DFT results

Formula & Symmetry & Method & Remark & Result \\
\hline
Rh2RuO6 & P42/mnm & r2SCAN meta-GGA & the magnetic order is undecided & largest atomic moment 0.26 μB; magnetisation 0.01 T; size of the spin polarisation at Fermi level 45 %; lead of parallel spins over the best other order 3 meV per magnetic atom \\
SiTi2Zn3 & No. 69 & r2SCAN meta-GGA & the magnetic order is undecided & largest atomic moment 0.26 μB; magnetisation 0.00 T; size of the spin polarisation at Fermi level 0.00 %; lead of parallel spins over the best other order -2 meV per magnetic atom \\
N7Si4SrTi & No. 186 & r2SCAN meta-GGA & - & largest atomic moment 0.69 μB; magnetisation 0.08 T; lead of parallel spins over the best other order 3 meV per magnetic atom \\
Ba2NiO6Sb & No. 166 & r2SCAN meta-GGA & - & largest atomic moment 1.67 μB; magnetisation 0.00 T; lead of parallel spins over the best other order -14.7 meV per magnetic atom \\
NiHfS3 & Pnma & r²SCAN+rVV10 & - & largest atomic moment 1.30 μB; magnetisation 0.00 T; lead of parallel spins over the best other order -154 meV per magnetic atom \\
Al2LiMo3O8 & No. 166 & r²SCAN+U & - & largest atomic moment 1.67 μB; magnetisation 0.00 T \\
MgPdV2O6 & C2/c & r²SCAN+U & - & largest atomic moment 0.73 μB; magnetisation 0.00 T; lead of parallel spins over the best other order -9 meV per magnetic atom \\
SiTi2 & No. 194 & r2SCAN meta-GGA & the magnetic order is undecided & largest atomic moment 0.27 μB; magnetisation 0.00 T; size of the spin polarisation at Fermi level 0.00 %; lead of parallel spins over the best other order -2.2 meV per magnetic atom \\
Co2NbSi & No. 139 & r2SCAN meta-GGA & - & largest atomic moment 1.46 μB; magnetisation 0.69 T; size of the spin polarisation at Fermi level 97 %; lead of parallel spins over the best other order 77 meV per magnetic atom \\
AlRhSr & No. 139 & r2SCAN meta-GGA & - & largest atomic moment 0.06 μB; magnetisation 0.00 T; size of the spin polarisation at Fermi level 0.00 %; lead of parallel spins over the best other order -11 meV per magnetic atom \\
LuNiO2 & No. 11 & r²SCAN+U & the magnetic order is undecided & largest atomic moment 1.07 μB; magnetisation 0.20 T; lead of parallel spins over the best other order 0.0 meV per magnetic atom \\
CrO6RuSr2 & No. 186 & r2SCAN meta-GGA & - & largest atomic moment 2.00 μB; magnetisation 0.00 T \\